First-principles data

wurtzite ZnO (P63mc), (10-10) surface, 8.4 Å film by PET-OMat-S+D3(BJ) (machine-learned potential) -> γ_surf 1.16 J/m2
(001) Hg2As3I surface (C2/c, No. 15), slab thickness = 4.2 Å by PBE -> γ_surf 0.18 J/m2
ScInGa4Al6N12 (P1, No. 1) by PBEsol (remark: doubtful: it relaxed to a cell whose proportions differ from the given one's by over 8%) -> orientationally averaged effective hole mass (harmonic average) 0.662 m0, InGa2Al3N6–ScGa2Al3N6 mixing energy (Cm endmembers as reference) -1.729 meV atom⁻¹
SiGe (Ama2, No. 40) by HSE06@PBE -> theoretical band-gap energy 1.00 eV; vs measured: Si0.5Ge0.5 (alloy, amorphous): optical gap 1.45 eV (film, hydrogenated a-Si,Ge:H, about 50 at.% Ge, glow discharge, Tauc plot)
Ir (Cmcm, No. 63) by MS2 -> N(E) within ~0.4 eV of E_F 1.168 states/eV per atom
(001) rutile-type IrO2 surface, slab thickness = 4.8 Å by PET-OMat-S (machine-learned potential) -> γ_surf 2.45 J/m2
(100) Hf3Si2 surface (P4/mbm, No. 127), slab thickness = 10.5 Å by PBEsol -> γ_surf 2.60 J/m2
PtNiGeSi (P4mm, No. 99) by PBEsol (remark: without LO-TO splitting) -> highest phonon wavenumber at q = 0 (without LO–TO splitting) 301 cm^-1
Zr2CSi (Pmc2_1, No. 26) by PBE -> N(E) within ~0.4 eV of E_F 0.309 states/eV per atom
YSc2N3 (C2/m), (010) surface, 14.8 Å film by PET-OMat-S (machine-learned potential) -> γ_surf 2.13 J/m2
InAl3AsPSb2 (Pmm2, No. 25) by LDA -> CBM effective mass 0.13 m0
Sn3H, 2D sheet, outermost H replaced by F by PBE -> WF 7.00 eV
Pt2GeSi (P21/m) by SevenNet-0 (machine-learned potential) -> V/N 16.3 Å³/atom
ScCu2N2Cl (P-6m2, No. 187) by PBEsol -> N(E) within ~0.4 eV of E_F 0.776 states/eV per atom
Sb4Se3Te3 (Cm, No. 8), 2D sheet, 1-layer slab by rev-vdW-DF2 (remark: doubtful) -> CBM depth below vacuum 4.76 eV
HfSSe (P3m1, No. 156), 2D sheet, 3-layer slab by LDA (remark: doubtful) -> valence band maximum below the vacuum level 5.83 eV